formula & symmetry & theory & result \\
\hline
Hf₂Co₂SnTe & P4̄m2 & HSE & calculated smallest direct gap 1.34 eV \\
BiAuO₂ & Pnma & r²SCAN & calculated smallest direct gap 1.90 eV \\
LiMgAlP2 & I-4 & r²SCAN & calculated smallest direct gap 1.89 eV \\
AlMoO₃ & R3m & r2SCAN+U & calculated smallest direct gap 4.01 eV; calculated band-gap energy (incl. SOC) 3.73 eV \\